Calculated properties

| compound | system | method | remark | backward reaction barrier [eV] |
|---|---|---|---|---|
| Si<sub>0.5</sub>Ge<sub>0.5</sub>(100)-(2×1) slab with every dimer atom bonded to a single Cl | etch step Cl(g) → Cl (on its neighbour Si), with none of the surface's bonds parted (the first reaction of Cl• near the Ge-Si back bond of (*Si)2(*SiCl)GeCl), near the site: one Si atom starts bonded to Si at 2.35, Ge at 2.38, Ge at 2.40, Ge at 2.40 Å, 1.22 nm² cell | rev-vdW-DF2//r²SCAN+rVV10 | r2SCAN+rVV10 missed its lab check on barriers; another bond may react more easily; its electronic state is in doubt; one random arrangement of the alloy; semilocal DFT tends to lower or remove radicals' barriers; the etchant has already bound at the start; the saddle covers only part of the step; the saddle may be that of another motion | 0.22 |